Formula  Space group  System  Method  Density of states within about 0.2 eV of the Fermi level [states/eV per atom]
AgZnTa  P4/nmm  using the TaAuAg cell parameters  r2SCAN-L  0.609